Q: What does rev-vdW-DF2 give for the band of the Si-O stretch of O bonded to Si and Sn (mixed with the Sn-O stretch of O bonded to Si and Sn; one mode per cell) at the reacting site after the step O-SiMe3* + Sn(NMe2)4 → O-Sn(NMe2)3* + SiMe3(NMe2) (earlier: SiMe3(NMe2) binds at O-H and loses NMe2 as HNMe2) on α-cristobalite SiO2(101) surface with 4.9 single silanol groups per nm² (supercell cross-section 1.6 nm²) (remark: not checked against measurements; the product may have lower forms)?
A: The infrared band strength per cell for out-of-plane polarisation is 140 km/mol.